## rock-salt ZnO (space group Fm-3m), Na substituting for Zn, 1 in 27
LDA results
remark: doubtful
total spin magnetic moment of the cell: 0.000 Bohr magnetons
largest local spin magnetic moment μ<sub>spin</sub>: 0.000 Bohr magnetons

## GeSi<sub>5</sub> (space group P-6m2, no. 187), neutral oxygen interstitial, 48-atom cell
HSE06 results
theoretical largest eigenvalue gap in the neighborhood of the Fermi level: 0.848 eV
theoretical electronic gap between occupied and empty levels: 0.848 eV